At the PET-OMat-S (machine-learned potential) level, CsRb₂InCl₆ (space group R3) shows an E_form of -1.83 eV/atom.
According to DFT-r2SCAN, V6IrAu (space group Pm-3) has an E_form of -0.31 eV/atom.
At the rVV10 level, GaSiTe3 (space group C2/m) shows an E_form of -0.10 eV/atom.
At the SevenNet-0 (machine-learned potential) level, La₃SnO (space group Pm3̄m) shows an E_form of -1.59 eV/atom.
According to DFT-r2SCAN, GeTl₂Se₂O₈ (space group R3̄m) has an E_form of -0.82 eV/atom.
At the DFT-PBEsol level, Zr4NiPd (space group P4/mmm) shows an E_form of -0.38 eV/atom.
At the r²SCAN+SOC level, Zr6MoSn (space group Pm-3) shows an E_form of -0.11 eV/atom.
At the DFT-HSE06 level, VCrPt₄ (space group Pmmm) (remark: doubtful) shows an E_form of -0.48 eV/atom.
According to DFT-PBEsol, BaCa₂Mg₆Sb₆ (space group P3̄1m) has an E_form of -0.73 eV/atom.
According to DFT-r2SCAN, Ti₄TaPd₃ (space group P4/mmm) has an E_form of -0.40 eV/atom.
At the DFT-r2SCAN level, stannite Cu₂ZnGeSe₄ shows an E_form of -0.43 eV/atom.
At the DFT (LDA) level, ZnIn3PTe2Se2 (space group P1) (remark: doubtful: it includes the strain energy of another functional's geometry) shows an E_form of -0.39 eV/atom.
At the DFT-PBEsol level, BaEu5Ca2Mg4 (space group I4/mmm) shows an E_form of -0.04 eV/atom.
According to DFT-PBEsol, CuInW₂O₈ (space group C2/c) has an E_form of -1.85 eV/atom.
At the DFT-PBEsol level, Ti₂PdSi₂ (space group Immm) shows an E_form of -0.82 eV/atom.
At the MACE-MPA-0+D3(BJ) (machine-learned potential) level, NaPtPS₄ (space group I4/mcm) shows an E_form of -0.60 eV/atom.